When B on P's site in InAlP2 [P-4m2] (in the growth that favours it most, with chemical potentials relative to the elements of -0.25 eV for B and -0.76 eV for P) is calculated with r2SCAN with HSE06 band edges (remark: not checked against measurements), the defect formation energy of the +4 charge state for E_F at the valence band edge is 3.67 eV, the defect formation energy of the +3 charge state for E_F at the valence band edge is 4.13 eV, the defect formation energy of the +2 charge state for E_F at the valence band edge is 4.08 eV, the defect formation energy of the 0 charge state for E_F at the valence band edge is 3.41 eV, the defect formation energy of the -1 charge state for E_F at the valence band edge is 3.92 eV and the defect formation energy of the -2 charge state for E_F at the valence band edge is 5.03 eV.

We ran rev-vdW-DF2 + harmonic transition-state theory on outward diffusion of H at the Co/Si-terminated CoSi2(110) surface (the most weakly bound atom of an adsorbed layer of 9.9 H atoms/nm² (8 per cell), with the others left on the surface, from its most stable site 2.15 to 4.3 Å deep to that up to 2.15 Å deep, no tunneling) (remark: not checked against measurements) and found that its log₁₀ rate constant (s⁻¹) at 200 °C is 10.9, its log₁₀ rate constant (s⁻¹) at 300 °C is 11.3 and its log₁₀ rate constant (s⁻¹) at 400 °C is 11.6.

When HN(CH₃)₂ adsorbed on Al/Cu-terminated θ-CuAl₂(101) is calculated with rev-vdW-DF2, the ΔZPE of adsorption is 0.07 eV, the sum of net atomic Bader charges over the adsorbate is -0.09 e, the work function shift on adsorption at 1 adsorbate per 1.41 nm² is -0.84 eV and the harmonic ν_max of the adsorbate is 3219 cm^-1.

We ran rev-vdW-DF2 on the decomposition of CH₃CH(CH₃)OH* into CH₃CH(CH₃)O* and H* over Ru(0001) with MeCp preadsorbed at 1.9 × 10¹⁴ cm⁻² (simulation cell of 1.59 nm² in the surface plane) (remark: this method missed its lab check on clean surfaces' barriers; the clean surface's cell may differ in width) and found that its ΔE_a,app (covered − clean), with gas-phase reference states is 0.01 eV.